Computed values

crystal	symmetry	theory	remark	result
Ca3TeSe2	P-3m1, trigonal	r²SCAN+SOC	-	undoped a-axis Seebeck coefficient at 900 K -198 uV/K; intrinsic Seebeck coefficient along the c axis at 900 K -972 uV/K
ScCuBaTeSe2	Cmcm, orthorhombic	HSE06+SOC	-	undoped a-axis Seebeck coefficient at 600 K 142 uV/K; undoped a-axis Seebeck coefficient at 900 K 58 uV/K; intrinsic Sbb(600 K) -389 uV/K; intrinsic Sbb(900 K) -349 uV/K; intrinsic Seebeck coefficient along the c axis at 600 K 448 uV/K; intrinsic Seebeck coefficient along the c axis at 900 K 335 uV/K
In2Te5	I4/m	r²SCAN+SOC	The undoped crystal's own electrons and holes change the coefficient by 10 μV/K or more up to 10¹⁸ per cm³ at 900 K, and the second set's often at heavier doping and lower temperature too. Those values hang on the gap, and on giving electrons and holes the same relaxation time. r2SCAN usually makes a gap too narrow. HSE06 gives these bands a gap of 1.45 eV	undoped a-axis Seebeck coefficient at 600 K 231 uV/K; undoped a-axis Seebeck coefficient at 900 K 82 uV/K; intrinsic Seebeck coefficient along the c axis at 600 K -1001 uV/K; intrinsic Seebeck coefficient along the c axis at 900 K -714 uV/K
diamond-cubic Ge	Fd-3m	r²SCAN+SOC	The undoped crystal's own electrons and holes change the coefficient by 10 μV/K or more up to 10¹⁹ per cm³ at 600 K and up to 10¹⁹ at 900 K, and the second set's often at heavier doping and lower temperature too. Those values, of which some even have their sign reversed, hang on the gap, and on giving electrons and holes the same relaxation time. r2SCAN usually makes a gap too narrow. HSE06 gives these bands a gap of 0.69 eV	S_undoped(300 K) -344 uV/K; S_undoped(600 K) -207 uV/K; S_undoped(900 K) -158 uV/K